Computed values

| crystal | symmetry | theory | reflectance (450 nm) [%] | reflectance (550 nm) [%] | reflectance (633 nm) [%] | reflectance (650 nm) [%] |
|---|---|---|---|---|---|---|
| AuSbSe | Pm, #6 | r2SCAN meta-GGA | 59 | 60 | 62 | 63 |